amorphous In2O3, O atom (neighbours In at 2.09 Å (which has 4 O), In at 2.12 Å (5 O), In at 2.20 Å (7 O), In at 2.54 Å (5 O); 2.68 Å from the defect) at interstitial H (charge -1; as H on metal; nearest metals In at 1.9 Å, In at 1.9 Å, In at 2.7 Å, In at 2.7 Å and In at 3.4 Å)
functional: HSE06 ΔSCF on r2SCAN geometries
remark: not checked against measurements; a learned potential made the glass; usually not the lowest form at this charge; includes a lasting rearrangement of the glass; without the cell's charged background, about 0.2 eV higher per unit of positive charge
O 1s core-level binding energy shift relative to the O average in the defect-free film: -0.03 eV